| crystal | symmetry | system | theory | remark | result |
|---|---|---|---|---|---|
| WK2O3S | C2/m | neutral tungsten vacancy (V(W)), 28-atom supercell | DFT (r2SCAN) | - | theoretical widest gap in the density of states around EF 2.902 eV; theoretical HOMO-LUMO energy gap ΔEHL 2.902 eV |
| Sn3TiS6Te2 | P3m1 | neutral sulfur vacancy (V(S)) (site 5 of 6), supercell size: 36 atoms, reference: pure elements | HSE06+D3(BJ) | doubtful: it includes the strain energy of another functional's geometry | E_f 1.98 eV |
| Al2In5P4Sb3 | Cm | neutral indium-on-aluminum antisite (In(Al)) (next to 4 P), supercell size: 42 atoms, reference: pure elements | DFT (r2SCAN) | - | E_f 0.19 eV |
| TiZrSi | - | (001) thin film, ~7 Å thick, indexed on the ordered crystal's axes | DFT (r2SCAN) | - | electron work function 3.14 eV |
| Sn2Zn3RhLa3 | P-62m | - | DFT-PBEsol | - | formation energy -0.63 eV/atom |
| In5NP4 | R3m | (11-20) facet, 8.1 Å slab | DFT (r2SCAN) | - | average nearest-neighbour interatomic distance 2.403 Å; slab thickness between the outermost nuclei 6.864 Å; shortest interatomic contact 2.080 Å |
| O3-NaTiS2 | R-3m | - | PBEsol+DMFT | - | max. long-lived d moment (PM state) 0.406 Bohr magnetons; maximum short-time (τ = 0) d-shell moment 1.540 Bohr magnetons; quasiparticle mass renormalisation 1.449 |
| Sr2Bi2O2Se3 | C2/m | - | HSE12 | - | theoretical Eg (direct) 1.934 eV |
| Ru6ZrSc5 | C2/m | tantalum on the scandium site (Ta(Sc)) (site 3 of 3), substitution level 1/10 | SOGGA | - | DOS near EF (about ±0.4 eV) 0.761 states/eV per atom |
| fergusonite NbLuO4 | C2/c | platinum on the lutetium site (Pt(Lu)), substitution level 1/4 | hybrid DFT (HSE06) | - | theoretical widest gap in the density of states around EF 2.088 eV; theoretical HOMO-LUMO energy gap ΔEHL 2.088 eV; net spin magnetization integrated over the cell 1 Bohr magnetons; largest on-site spin moment 0.582 Bohr magnetons |
| RuSeTe | P21/c | (001) facet, 12.3 Å slab | DFT (r2SCAN) | - | ionization potential (IP) 4.82 eV |
| ordered HfSi0.25Ge0.75 | Pm-3m | - | MS2 | - | theoretical energy band gap 0.00 eV |